Computed values

Q: What does r²SCAN+rVV10 give for the (10-13) facet of AgCd2Te3Tl (P6_3/mmc, no. 194)?
A: The surface energy σ is 0.35 J m-2.

Q: What does DFT-r2SCAN give for the (11-20) facet of GaMn3RuV3 (R-3m, no. 166)?
A: The surface energy σ is 2.02 J m-2.

Q: What does r²SCAN+rVV10 give for the (101) facet of BiCdLi (Pnma, no. 62) (remark: perhaps lowered by a distortion)?
A: The surface energy σ is 0.43 J m-2.

Task: estimate the r²SCAN+rVV10 result for the (110) surface of K2CuBi (Cmcm).
Answer: surface energy σ 0.37 J m-2

Task: estimate the DFT-r2SCAN result for the (11-1) facet of B6CeFeMn (C2/m, no. 12).
Answer: surface energy σ 2.08 J m-2

Task: estimate the r²SCAN+rVV10 result for the (001) facet of As2Ba3Cu4Mn2Te4 (I4/mmm, no. 139).
Answer: surface energy σ 0.64 J m-2

Task: estimate the DFT-r2SCAN result for the (10-11) facet of BaCs12I14 (R-3, no. 148).
Answer: surface energy σ 0.14 J m-2

Task: estimate the DFT-r2SCAN result for the (10-17) surface of LiLaSe2 (R-3m).
Answer: surface energy σ 0.37 J m-2